Calculated properties

r2SCAN+U gives Li$_4$Mn$_3$O$_8$Sn (space group C2/m) a formation energy per atom of -2.09 eV/atom. DFT (r2SCAN) gives Ge$_2$HLa$_2$Sc$_2$ (space group I4/mmm) a cell volume per atom of 22.2 Å³/atom. r2SCAN+rVV10 gives BiCdSb (space group P$\bar{1}$) a reflectivity at 450 nm of 65 %, a reflectivity at 550 nm of 66 %, a reflectivity at 633 nm of 66 % and a reflectivity at 650 nm of 66 %. r2SCAN+U predicts that CoCrO4 (space group I41md) has a volume-normalized absorption cross section of a small nanosphere in water (400–700 nm) of 10 μm²/μm³ and a volume-normalized absorption cross section of a small nanosphere in water (700–1350 nm) of 13 μm²/μm³. DFT (r2SCAN) predicts that 119Sn Mössbauer spectroscopy of BaNi$_4$Sn$_2$Sr (space group P$\bar{6}$m2) has a tin isomer shift referenced to SnO$_2$ or CaSnO$_3$ of 1.55 mm/s, a Sn quadrupole splitting of -1.69 mm/s, a zz component of the Sn electric-field-gradient tensor in its principal axis system of 20.4 ×10²¹ V/m² and a η$_Q$(Sn) of 0.00. DFT (r2SCAN) gives P$_2$Sc$_6$Zn (space group P$\bar{6}$2m) a partial DOS of Sc 3d states at E$_F$ per eV and Sc atom of 0.58, a partial DOS of Zn 3d states at E$_F$ per eV and Zn atom of 0.022 and a partial DOS of P 3p states at E$_F$ per eV and P atom of 0.072. DFT (r2SCAN) gives ZrNbMn2 (space group P4/mmm) a g(E$_F$) of 0.91 per eV per atom. r2SCAN+rVV10 gives Bi$_3$Te$_4$ (space group R$\bar{3}$m) (remark: elastically unstable) a density of 7.83 g/cc.